HSE06 run on Ru₂NiSnSi₂ (space group P4/mmm) finished: bulk elastic modulus = 206 GPa
optPBE-vdW run on weberite-type La₃NbO₇ (space group Pnma) finished: hole effective mass (harmonic mean over directions) = 2.720 m₀
PET-OMat-S (machine-learned potential) run on CePt4In (space group F-43m), +1% biaxial strain in the (001) plane finished: energy relative to the unstrained structure = 2.225 meV per atom, ⟨σ∥⟩ (tension positive) = 1.854 GPa
vdW-DF-cx run on LaIn₂O₄ (space group Cmcm) (remark: doubtful: it includes the strain energy of another functional's geometry) finished: formation energy from the elements = -2.2 eV/atom